Calculations on the Hf_Al-Vac_O complex in θ-Al2O3 in C2/m, No. 12 (lowest-energy configuration for each charge state) with HSE06 (remark: the supercell may bias an open shell's anisotropy; not checked against measurements) yield a defect level E(0/-1) − Ev, hydrostatic strain with ΔV/V₀ = -1.5% of 5.680 eV, a defect level E(0/-1) − Ev, hydrostatic strain with ΔV/V₀ = +1.5% of 5.617 eV, an ε(0/-1) − E_VBM at -2% biaxial (001) strain of 5.816 eV, an ε(0/-1) − E_VBM at +2% biaxial (001) strain of 5.461 eV, a CTL (0/-1) referenced to the valence band edge at -1% strain, uniaxial loading along [100] of 5.640 eV and a CTL (0/-1) referenced to the valence band edge at +1% strain, uniaxial loading along [100] of 5.658 eV.
Calculations on Rh on Ga's site in zinc-blende GaP in F-43m (in its lowest form at each charge) with HSE06 (remark: the spin is unsure; not checked against measurements) yield a defect level E(0/-1) − Ev, hydrostatic strain with ΔV/V₀ = -1.5% of 0.952 eV, a defect level E(0/-1) − Ev, hydrostatic strain with ΔV/V₀ = +1.5% of 0.888 eV, a thermodynamic transition level 0/-1 above the valence band edge for -2% biaxial strain on (001), in the most stable defect orientation of 1.042 eV, a thermodynamic transition level 0/-1 above the valence band edge for +2% biaxial strain on (001), in the most stable defect orientation of 0.890 eV, a defect level E(0/-1) − Ev in the most stable orientation, uniaxially stressed along [110] to -1% strain of 0.906 eV and a defect level E(0/-1) − Ev in the most stable orientation, uniaxially stressed along [110] to +1% strain of 0.985 eV.
Calculations on the C_O-Mg_Hf complex in ordered Hf0.5Zr0.5O2 in Pc, No. 7 (ordered alloy, lowest-energy configuration for each charge state) with HSE06 (remark: the supercell may bias an open shell's anisotropy; not checked against measurements) yield a defect level E(+2/-1) − Ev, hydrostatic strain with ΔV/V₀ = -1.5% of 3.672 eV, a defect level E(+2/-1) − Ev, hydrostatic strain with ΔV/V₀ = +1.5% of 3.655 eV, an ε(+2/-1) − E_VBM at -2% biaxial (001) strain of 3.609 eV, a CTL (+2/-1) referenced to the valence band edge at -1% strain, uniaxial loading along [100] of 3.630 eV and a CTL (+2/-1) referenced to the valence band edge at +1% strain, uniaxial loading along [100] of 3.691 eV.
With HSE06, we obtain for the Zn_Ga-Vac_Sb complex in GaSb (lowest-energy configuration for each charge state) (remark: a charge isn't stable at this strain; not checked against measurements) a defect level E(+2/0) − Ev, hydrostatic strain with ΔV/V₀ = -1.5% of -0.005 eV, a thermodynamic transition level +2/0 above the valence band edge for -2% biaxial strain on (001), in the most stable defect orientation of -0.215 eV and a defect level E(+2/0) − Ev in the most stable orientation, uniaxially stressed along [110] to -1% strain of -0.035 eV.
Calculations on Ca on Zr's site next to a vacancy of O in monoclinic ZrO2 in P21/c (in its lowest form at each charge) with HSE06 (remark: the supercell may bias an open shell's anisotropy; its two charges lie on unlike sites or axes; not checked against measurements) yield a defect level E(0/-1) − Ev, hydrostatic strain with ΔV/V₀ = -1.5% of 4.265 eV, a defect level E(0/-1) − Ev, hydrostatic strain with ΔV/V₀ = +1.5% of 4.256 eV, an ε(0/-1) − E_VBM at -2% biaxial (001) strain of 4.320 eV, an ε(0/-1) − E_VBM at +2% biaxial (001) strain of 4.247 eV, a CTL (0/-1) referenced to the valence band edge at -1% strain, uniaxial loading along [100] of 4.292 eV and a CTL (0/-1) referenced to the valence band edge at +1% strain, uniaxial loading along [100] of 4.217 eV.
Calculations on the C_O-Ta_Hf complex in ferroelectric orthorhombic HfO2 (lowest-energy configuration for each charge state) with HSE06 (remark: its two charges lie on unlike sites or axes; not checked against measurements) yield a defect level E(-1/-3) − Ev, hydrostatic strain with ΔV/V₀ = -1.5% of 5.435 eV, a defect level E(-1/-3) − Ev, hydrostatic strain with ΔV/V₀ = +1.5% of 5.287 eV, an ε(-1/-3) − E_VBM at -2% biaxial (001) strain of 5.391 eV, an ε(-1/-3) − E_VBM at +2% biaxial (001) strain of 5.277 eV, a CTL (-1/-3) referenced to the valence band edge at -1% strain, uniaxial loading along [100] of 5.361 eV and a CTL (-1/-3) referenced to the valence band edge at +1% strain, uniaxial loading along [100] of 5.355 eV.
With HSE06, we obtain for the Li_Ga-Mn_Ga complex in GaN (lowest-energy configuration for each charge state) (remark: not checked against measurements) a defect level E(-1/-2) − Ev, hydrostatic strain with ΔV/V₀ = -1.5% of 1.907 eV, a defect level E(-1/-2) − Ev, hydrostatic strain with ΔV/V₀ = +1.5% of 1.800 eV, an ε(-1/-2) − E_VBM at -2% biaxial (001) strain of 1.833 eV, an ε(-1/-2) − E_VBM at +2% biaxial (001) strain of 1.687 eV, a defect level E(-1/-2) − Ev in the most stable orientation, uniaxially stressed along [100] to -1% strain of 1.828 eV and a defect level E(-1/-2) − Ev in the most stable orientation, uniaxially stressed along [100] to +1% strain of 1.830 eV.
Calculations on a Pt_Ge center in Ge (lowest-energy configuration for each charge state) with HSE06 (remark: the spin is unsure) yield a defect level E(+1/0) − Ev, hydrostatic strain with ΔV/V₀ = -1.5% of 0.085 eV, a defect level E(+1/0) − Ev, hydrostatic strain with ΔV/V₀ = +1.5% of 0.099 eV and a defect level E(+1/0) − Ev in the most stable orientation, uniaxially stressed along [110] to +1% strain of 0.037 eV.
With HSE06, we obtain for the Al_Si-B_Si complex in Si2N2O in Cmc21, No. 36 (lowest-energy configuration for each charge state) (remark: the supercell may bias an open shell's anisotropy; its two charges lie on unlike sites or axes; not checked against measurements) a defect level E(+1/0) − Ev, hydrostatic strain with ΔV/V₀ = -1.5% of 0.097 eV, a defect level E(+1/0) − Ev, hydrostatic strain with ΔV/V₀ = +1.5% of 0.027 eV, an ε(+1/0) − E_VBM at -2% biaxial (001) strain of 0.217 eV, a CTL (+1/0) referenced to the valence band edge at -1% strain, uniaxial loading along [100] of 0.088 eV and a CTL (+1/0) referenced to the valence band edge at +1% strain, uniaxial loading along [100] of 0.030 eV.
Calculations on a Ni_B center in zinc blende BAs (lowest-energy configuration for each charge state) with HSE06 (remark: not checked against measurements) yield a defect level E(0/-1) − Ev, hydrostatic strain with ΔV/V₀ = -1.5% of 0.595 eV, a defect level E(0/-1) − Ev, hydrostatic strain with ΔV/V₀ = +1.5% of 0.579 eV, a thermodynamic transition level 0/-1 above the valence band edge for -2% biaxial strain on (001), in the most stable defect orientation of 0.430 eV, a thermodynamic transition level 0/-1 above the valence band edge for +2% biaxial strain on (001), in the most stable defect orientation of 0.303 eV, a defect level E(0/-1) − Ev in the most stable orientation, uniaxially stressed along [110] to -1% strain of 0.492 eV and a defect level E(0/-1) − Ev in the most stable orientation, uniaxially stressed along [110] to +1% strain of 0.472 eV.